Simulation summary

With diffusion Monte Carlo on cohesion (with LDA's fixed nodes), we obtain for Rb2KZrSeClF4 (P4mm) an E_coh (DMC) of 4.55 eV per atom.
Calculations on MgB2C2 (Pbcn) with diffusion Monte Carlo on cohesion (with LDA's fixed nodes) yield an E_coh (DMC) of 5.93 eV per atom.
With diffusion Monte Carlo on cohesion (with LDA's fixed nodes), we obtain for BaMgSe2 (Pnma) an E_coh (DMC) of 4.07 eV per atom.
With diffusion Monte Carlo on cohesion (with LDA's fixed nodes), we obtain for Ca4P2Te (I-42d) an E_coh (DMC) of 3.79 eV per atom.
Calculations on Mg5(BO3)3F (Pnma) with diffusion Monte Carlo on cohesion (with LDA's fixed nodes) yield an E_coh (DMC) of 5.89 eV per atom.
Calculations on Si2B11P (Cm) with diffusion Monte Carlo on cohesion (with LDA's fixed nodes) yield an E_coh (DMC) of 5.83 eV per atom.
Calculations on wurtsalt ZnZrN2 with diffusion Monte Carlo on cohesion (with LDA's fixed nodes) yield an E_coh (DMC) of 5.18 eV per atom.
Calculations on B2O3 (R-3c) with diffusion Monte Carlo on cohesion (with LDA's fixed nodes) yield an E_coh (DMC) of 6.69 eV per atom. In experiments on B2O3 (hexagonal, P3121), the cohesive energy is 6.4718 eV per atom (0 K).
Calculations on TeF4 (P212121) with diffusion Monte Carlo on cohesion (with LDA's fixed nodes) yield an E_coh (DMC) of 3.21 eV per atom.
Calculations on H2Si2O3 (P321) with diffusion Monte Carlo on cohesion (with LDA's fixed nodes) yield an E_coh (DMC) of 5.20 eV per atom.
With diffusion Monte Carlo on cohesion (with LDA's fixed nodes), we obtain for Be3P2 (I41/acd) an E_coh (DMC) of 3.67 eV per atom.
Calculations on Cs2SiAs2 (Ibam) with diffusion Monte Carlo on cohesion (with LDA's fixed nodes) yield an E_coh (DMC) of 2.98 eV per atom.
Calculations on Ba2SiTe4 (P21/m) with diffusion Monte Carlo on cohesion (with LDA's fixed nodes) yield an E_coh (DMC) of 3.89 eV per atom.
With diffusion Monte Carlo on cohesion (with LDA's fixed nodes), we obtain for Cs7(CN)Cl6 (P1) an E_coh (DMC) of 3.59 eV per atom.
With diffusion Monte Carlo on cohesion (with LDA's fixed nodes), we obtain for Cs4(CN)Br3 (R3m) an E_coh (DMC) of 3.70 eV per atom.
With diffusion Monte Carlo on cohesion (with LDA's fixed nodes), we obtain for LiBe4N3 (P21) an E_coh (DMC) of 4.83 eV per atom.